Computed values

otherwise H-covered Si(001)-2×1 with unrebonded SB steps, reaction Ge2H6(g) → Ge2H5* + H* (dissociative adsorption) at two neighbouring atoms of a step's edge (bare Si and bare Si), 4.73 nm² cell; HSE06-D3(BJ)//r2SCAN+rVV10 (remark: r2SCAN+rVV10 missed its lab check on barriers; a barrierless path may exist; a spin crossing wasn't calculated); activation energy from the adsorbed state 0.12 eV; relative energy of the transition state (zero = separated reactants) -0.45 eV; activation energy for the back reaction 2.40 eV; effective energy barrier (largest climb from any state to any later state on the path) 0.12 eV